SnGeBi2Sb2Te8 (P2)
functional: RPBE
remark: doubtful: it includes the strain energy of another functional's geometry
excess enthalpy over a mechanical mixture of P2 GeBiSbTe4 and P2 SnBiSbTe4: 3.050 meV/atom